PBEsol on HSE06 geometries gives the Al-Ta pair (Al_Hf–Ta_Hf) in baddeleyite-type HfO₂ (charge -1, spin 1/2, about C1 symmetry, nucleus: Ta with 7 O at 2.02 to 2.23 Å, part of the defect and with the most spin) (remark: transition-metal guests' couplings missed their lab check; the orbital term is left out, and may be large; the isotropic part lacks core polarization) an anisotropic hf constant b(¹⁸¹Ta) (defined by A∥ = a + 2b) of 67.0 MHz.